DFT results

* In4AlP4Sb (space group Imm2): DFT-PBEsol bulk modulus 64 GPa
* KInSi (space group P-6m2): DFT-PBEsol shear modulus (Hill average) 18.84 GPa, Young's modulus (Hill average) 46.43 GPa, elastic constant C11 95.86 GPa, elastic constant C12 32.04 GPa, elastic constant C13 3.50 GPa, elastic constant C33 34.36 GPa
* La2Pt2O3N (space group Fmmm): DFT-HSE06 bulk modulus 160 GPa
* SrCaMgPAs (space group Cmc21), pressure: 1.5 GPa: DD-PBE0 calculated band gap 1.8 eV